Simulation summary

| compound | space group | case | theory | remark | result |
|---|---|---|---|---|---|
| Co3NiSi4 | R3 | -2% biaxial strain in the (0001) plane | DFT-PBEsol | - | density of states within about 0.2 eV of the Fermi level 0.395 states/eV per atom; mean in-plane stress, positive in tension -9.344 GPa |
| D022 tantalum trialuminide | I4/mmm, #139 | - | DFT-PBEsol | - | density of states within about 0.2 eV of the Fermi level 0.156 states/eV per atom; mean Fermi velocity 3.452 10⁵ m/s |
| cubic AgWO3 | Pm-3m, #221 | - | DFT-PBEsol | - | density of states within about 0.2 eV of the Fermi level 0.228 states/eV per atom |
| cubic VFe2Al | Fm-3m, #225 | -4.5% uniaxial strain along [001], other dimensions held | DFT (LDA) | doubtful | density of states within about 0.2 eV of the Fermi level 0.118 states/eV per atom |
| V2Ir3Cu3 | P-4m2 | at 15 GPa | WC | - | density of states within about 0.2 eV of the Fermi level 0.946 states/eV per atom |
| hexagonal TiMoN2 | P-6m2, #187 | at 4 GPa | DFT-PBEsol | doubtful: the average over energy may be far from the value at the Fermi level itself, and can even change the other way | density of states within about 0.2 eV of the Fermi level 0.566 states/eV per atom |
| orthorhombic MnFe4Co3 | Cmm2, #35 | -1.5% biaxial strain in the (001) plane | DFT-PBE | - | density of states within about 0.2 eV of the Fermi level 1.037 states/eV per atom; spin polarisation near the Fermi level -11.81 %; largest spin moment on one atom 2.547 μB; mean in-plane stress, positive in tension -5.810 GPa |
| antiperovskite Fe3PdN | - | - | DFT-r2SCAN | - | density of states within about 0.2 eV of the Fermi level 0.644 states/eV per atom; spin polarisation near the Fermi level -79.49 %; largest spin moment on one atom 2.885 μB |
| tetragonal TaGe2 (tantalum digermanide) | I4/mmm, #139 | - | DFT-r2SCAN | - | density of states within about 0.2 eV of the Fermi level 0.260 states/eV per atom; mean Fermi velocity 8.439 10⁵ m/s |
| monoclinic Pb5GeSi2 | Cm, #8 | on the lattice of Sn5GeSi2 | DFT (LDA) | - | density of states within about 0.2 eV of the Fermi level 0.147 states/eV per atom |
| rhombohedral PbSnGe2 | R3m, #160 | - | WC | - | density of states within about 0.2 eV of the Fermi level 0.137 states/eV per atom |
| tetragonal FeCo2MnNi4 | P-4m2, #115 | - | DFT-r2SCAN | - | density of states within about 0.2 eV of the Fermi level 0.656 states/eV per atom; spin polarisation near the Fermi level -56.67 %; largest spin moment on one atom 3.449 μB |